DFT results

portlandite (calcium hydroxide) by r2SCAN (remark: the highest polar mode's) -> zone-center TO phonon frequency 3804 1/cm
CdSiP2 (I-42d) by r2SCANh (remark: the highest polar mode's) -> zone-center TO phonon frequency 486 1/cm
B2 cesium bromide by r2SCAN -> zone-center TO phonon frequency 69.0 1/cm; vs experiment: zone-centre TO phonon 73 cm⁻¹ (CsCl type, infrared reflectivity oscillator fit)
ceria (CeO2) (Fm-3m) by BEEF-vdW -> zone-center TO phonon frequency 245 1/cm; vs experiment: zone-centre TO phonon 275 cm⁻¹ (F1u mode)
zinc manganite (I4_1/amd) by HSE06 (remark: the highest polar mode's) -> zone-center TO phonon frequency 624 1/cm
rock-salt europium telluride (Fm-3m) by r2SCAN0 -> zone-center TO phonon frequency 104 1/cm; vs experiment: zone-centre TO phonon 102.3 cm⁻¹ (IR measurements)
HgCl (I4/mmm) by r2SCAN+rVV10 (remark: the highest polar mode's) -> zone-center TO phonon frequency 223 1/cm
anti-ReO3 copper nitride by B3LYP (remark: the highest polar mode's) -> zone-center TO phonon frequency 615 1/cm